First-principles data

With transition-state theory on rev-vdW-DF2//r²SCAN+rVV10 (no better than guessing on published processes), we obtain for the initial uptake of trichloro(cyclopentadienyl)hafnium after the inhibitor bis(dimethylamino)dimethylsilane (100 Pa; a full layer wherever it stays) on bare W(110) versus amorphous Si3N4 with 4.3 NH2 and 4.3 NH per nm² (p_precursor = 10 Pa) (remark: this method missed its lab check on sticking probabilities; first steps on ideal surfaces, not a film's selectivity; one patch of a glass that a learned potential made; the limits are for a further step that takes 1 s or no time; the slab has a lower form; this approach missed its lab check on selectivity; uptake on W(110) may be too high) a lower limit of log10 of the uptake rate on W(110) over that on Si3N4 (150 °C) of -16.3, a lower limit of log10 of the uptake rate on W(110) over that on Si3N4 (250 °C) of -12.9, a upper limit of log10 of the uptake rate on W(110) over that on Si3N4 (150 °C) of -15.0 and a upper limit of log10 of the uptake rate on W(110) over that on Si3N4 (250 °C) of -11.8.